{"compound": "Ge3N4 (germanium nitride)", "system": "(0001) slab, about 8 Å thick", "method": "PBEsol", "a [Å]": 8.094, "nearest-neighbor distance averaged over all atoms [Å]": 1.812, "out-of-plane distance between the outermost atoms [Å]": 6.902}